Calculated properties

crystal & case & theory & remark & nitrogen-14 hyperfine interaction tensor eigenvalue closest to zero [MHz] & ¹⁴N principal hyperfine coupling constant (middle by magnitude) [MHz] & largest-magnitude principal value of the ¹⁴N hyperfine tensor [MHz] & part of the ¹⁴N hyperfine constant a_iso due to core-electron spin polarization [MHz] \\
\hline
beta-silicon nitride & C on the Si site, charge -3, spin 1/2, about C1 symmetry, nucleus: N with 3 Si at 1.66 to 1.89 Å, 2.51 Å from the atom with the most spin & hybrid DFT (HSE06) & this charge is never the stable one & 6.12 & 6.32 & 12.3 & -1.58 \\